rhombohedral SrLu2HfO6 (space group R-3); MACE-MPA-0+D3(BJ) (machine-learned potential); minimum optical phonon frequency ω_min at the Γ point (imaginary modes negative): 89.19 cm-1
monoclinic ZnGaSiN3 (space group Cc); MACE-MPA-0 (machine-learned potential); minimum optical phonon frequency ω_min at the Γ point (imaginary modes negative): 138.4 cm-1
monoclinic ScPS2 (space group C2/c); PET-OMAD-S (machine-learned potential); minimum optical phonon frequency ω_min at the Γ point (imaginary modes negative): -215.2 cm-1
triclinic C14H16Cu2N8S4 (space group P-1), under 1 GPa pressure; rVV10; minimum optical phonon frequency ω_min at the Γ point (imaginary modes negative): 61.91 cm-1
trigonal ordered Mg0.5Cd0.5S0.25Se0.75 (space group P3m1); PBEsol; minimum optical phonon frequency ω_min at the Γ point (imaginary modes negative): 30.97 cm-1
rhombohedral PNi2GaO6 (space group R3); PBEsol; minimum optical phonon frequency ω_min at the Γ point (imaginary modes negative): 159.3 cm-1
monoclinic C15H7Cl2N4O2 (space group P2_1/c), under 2 GPa pressure; r2SCAN+D3(BJ); minimum optical phonon frequency ω_min at the Γ point (imaginary modes negative): 28.92 cm-1
rhombohedral CaZnPH (space group R-3m); MACE-MPA-0+D3(BJ) (machine-learned potential); minimum optical phonon frequency ω_min at the Γ point (imaginary modes negative): 101.5 cm-1